Simulation summary

wurtzite GaN (space group P63mc), In on Ga's site next to a vacancy of Ga, charge -1, spin 1, about Cs symmetry, nucleus: Ga with 4 N at 1.92 to 1.96 Å, 1.92 Å from the atom with the most spin, mean of 2 alike by DD-PBE0 on HSE06 geometries -> ⁶⁹Ga nuclear quadrupole coupling eQV_zz/h 13.1 MHz, Voronoi spin population of the atom -0.005 electrons
β-gallium(III) oxide (space group C2/m), complex formed by Si replacing Ga and Ti replacing Ga (Si_Ga–Ti_Ga), charge +1, spin 1/2, on the Ga site with 4 O at a mean 1.84 Å and the Ga site with 6 O at a mean 2.00 Å, about Cs symmetry, nucleus: Ga with 4 O at 1.82 to 1.86 Å, 3.3 Å from the atom with the most spin, mean of 2 alike by r2SCAN on HSE06 geometries -> ⁶⁹Ga nuclear quadrupole coupling eQV_zz/h 13.4 MHz, Voronoi spin population of the atom 0.003 electrons